DFT results

Crystal & Symmetry & Case & Functional & Remark & Formation energy [eV] \\
\hline
tetragonal TiCu$_{5}$In$_{2}$ & P4/mmm & neutral Cu-site vacancy (8-fold site), 32-site supercell, all Δμ = 0 relative to the elemental phases & hybrid DFT (HSE06) & doubtful: it includes the strain energy of another functional's geometry & 0.5 \\
tetragonal TiNi$_{6}$Ge & P4/mmm & neutral antisite Ge on the Ti sublattice, 32-site supercell, all Δμ = 0 relative to the elemental phases & r²SCAN+rVV10 & - & 1.0 \\
hexagonal Mg$_{2}$Sc$_{3}$Pd$_{3}$ & P6$_{3}$/mcm & neutral antisite Pd on the Sc sublattice, 32-site supercell, all Δμ = 0 relative to the elemental phases & hybrid DFT (HSE06) & doubtful: it includes the strain energy of another functional's geometry & 0.1 \\
trigonal LaNiO$_{6}$At & P312 & neutral Ar interstitial, 27-site supercell, all Δμ = 0 relative to the elemental phases & PET-MAD-S 1.6+D3(BJ) (machine-learned potential) & - & 2.7 \\
monoclinic ordered Ge$_{0.6}$Si$_{0.4}$ & C2/c & neutral Ge-site vacancy (site 3 of 3), 50-atom cell, Ge-rich growth conditions & DFT-PBEsol & - & 3.0 \\
rhombohedral Co$_{4}$NiCu & R3 & neutral C interstitial, 24-site supercell, all Δμ = 0 relative to the elemental phases & hybrid DFT (HSE06) & doubtful: it includes the strain energy of another functional's geometry & 1.9 \\
CsMg3CdAs3 & Pmm2 & neutral Cs vacancy, 32-atom cell, from the pure elements & r²SCAN+SOC & doubtful: it includes the strain energy of another functional's geometry & 3.2 \\
Ga3Al3N5P & Pm & neutral N vacancy (site 4 of 5), 24-atom cell, from the pure elements & hybrid DFT (HSE06) & doubtful: it includes the strain energy of another functional's geometry & 3.5 \\
cubic Cs$_{2}$TaBr$_{6}$ & Fm$\bar{3}$m & neutral Ta self-interstitial, 36-site supercell, all Δμ = 0 relative to the elemental phases & hybrid DFT (HSE06) & doubtful: it includes the strain energy of another functional's geometry & 2.4 \\
tetragonal Al$_{7}$P$_{2}$As$_{5}$ & I$\bar{4}$m2 & neutral antisite Al on the As sublattice (site 2 of 3), 70-site supercell, all Δμ = 0 relative to the elemental phases & DFT-PBEsol & - & 3.9 \\
rhombohedral Mg$_{2}$CdHg$_{4}$Te$_{7}$ & R3m & neutral Mg-site vacancy (site 2 of 2), 42-site supercell, all Δμ = 0 relative to the elemental phases & DFT-PBEsol & doubtful: it relaxed to a cell whose proportions differ from the given one's by over 8% & 3.2 \\
Pd6Sn2Te & P-62m & neutral Sn vacancy, 27-atom cell, from the pure elements & DFT-PBEsol & doubtful & 2.3 \\
trigonal NaFeAlH$_{6}$ & P312 & neutral O interstitial, 72-site supercell, all Δμ = 0 relative to the elemental phases & DFT (LDA) & doubtful: it includes the strain energy of another functional's geometry & -2.5 \\
monoclinic Zr$_{3}$Nb$_{2}$CN$_{4}$ & Cm & neutral N-site vacancy (site 1 of 4), 30-site supercell, all Δμ = 0 relative to the elemental phases & SevenNet-l3i5 (machine-learned potential) & - & 2.0 \\
monoclinic La$_{6}$CO$_{5}$ & C2/m & neutral O-site vacancy (site 3 of 3), 36-site supercell, all Δμ = 0 relative to the elemental phases & r²SCAN+rVV10 & doubtful: it includes the strain energy of another functional's geometry & 7.0 \\
rhombohedral HfZrCS & R3m & neutral S-site vacancy, 28-site supercell, all Δμ = 0 relative to the elemental phases & PET-MAD-S 1.6 (machine-learned potential) & - & 4.5 \\